Computed values

[DFT (LDA)] Ge4SSe2Te (P4mm): cell volume per atom = 22.6 Å3/atom
[rVV10] ordered CrBr₃.₅Cl₀.₅ (Cm, No. 8): cell volume per atom = 27.3 Å3/atom